monoclinic GaFeMg [C2/m] by DFT-r2SCAN -> mass per unit volume 5.40 g/cc, atomisation energy per atom 3.20 eV per atom, DOS at EF 0.455 per eV per atom
Ir4PtBe16Ge3 [P-43m] by DFT-r2SCAN -> shear modulus 101.3 GPa, elastic modulus 258 GPa
Co2Zr2TaN5 [P-1] by DFT-r2SCAN -> volume per atom 11.8 Å³/atom
hexagonal Al₅La₃ [P6₃/mmc] by a learned potential, on a structure that the potential relaxed and DFT didn't -> V_MLIP (MLIP-relaxed geometry, not DFT-relaxed) 24.15 Å³/atom, MLFF formation energy E_form of the MLFF-optimised structure without DFT re-optimisation -0.403 eV per atom, ΔE_MLIP vs. competing phases (MLIP-relaxed, not DFT-relaxed) 109 meV/atom
triclinic Hf₃Th₇O₂₀ (3̄11) [P1] by DFT-r2SCAN -> surface energy 1.02 J m⁻²
orthorhombic Ni₄SbAs₃ [Cmcm] by DFT-PBEsol -> computed electronic band gap 0.00 eV
orthorhombic BeCd₂O₃ [Pca2₁] by DFT-r2SCAN -> volume per atom 11.0 Å³/atom
orthorhombic CrTiGe [Pnma], double counting: fixed, bands: pbesol, kelvin: 600 by PBEsol+DMFT at 600 K with a fixed double counting, paramagnetic -> computed paramagnetic-phase band gap from dynamical mean-field theory 0.0 eV, DMFT mass enhancement 1/Z 1.63, electronic specific heat coefficient γ per formula unit from dynamical mean-field theory 9.7 mJ/(mol K²), long-time local moment from DMFT 0.85 μB, equal-time local moment from DMFT 2.26 μB
orthorhombic ScCoO₃ [Pnma] by DFT-HSE06 -> computed min. direct gap 3.42 eV
trigonal V₃ZnLi₆O₃H₆F₂₃ [P3] by DFT-HSE06 -> computed min. direct gap 4.97 eV, mass per unit volume 2.13 g/cc, decomposition energy (negative if stable) 58 meV/atom
tetragonal ScFe₂CaN₃ [P4̄m2] by DFT-r2SCAN -> maximum local moment m_max 2.68 μB, μ0M 0.00 T, min(E_non-FM) − EFM -451 meV per magnetic atom
monoclinic SnGe₇P₁₆ (100) [Pm], differently terminated by DFT-r2SCAN -> surface energy 0.05 J m⁻²
Hf2Mn3Al [R-3m], (10-14) surface by DFT-r2SCAN -> surface energy 2.12 J m⁻²
triclinic TiY₂N₂ [P1] by DFT-r2SCAN -> maximum local moment m_max 1.00 μB, μ0M 0.00 T, magnitude of the spin polarisation P at the Fermi energy 0.00 %
hexagonal WBeN₂ (202̄1) [P6₃mc] by DFT-r2SCAN (remark: may be polar) -> surface energy 2.64 J m⁻²
NaLi2B3C3 [Pnma], (100) surface by DFT-r2SCAN -> work function Φ 2.49 eV
orthorhombic Ag₄BaO₃ [Pbcm] by r2SCAN+rVV10 -> heat of formation -0.86 eV per atom
triclinic WTiO₅ [P1̄] by r2SCAN+rVV10 -> volume per atom 12.5 Å³/atom
Fe2RhGe [F-43m] by DFT-r2SCAN -> shear modulus 63 GPa, elastic modulus 169 GPa
HfInGa2 [P2/m] by DFT-r2SCAN -> volume per atom 19.7 Å³/atom
monoclinic C₆O₃N₆ [P2₁] by HSE06+D3 -> computed electronic band gap 3.92 eV
monoclinic MoTa₂O₇ [P2₁/c] by r2SCAN+U+rVV10 -> heat of formation -2.83 eV per atom
RbKBa5MgFe4W2O19 [P63mc] by DFT-HSE06 -> computed min. direct gap 3.45 eV
monoclinic HfCoS₃ [C2/m] by r2SCAN+rVV10 -> heat of formation -1.17 eV per atom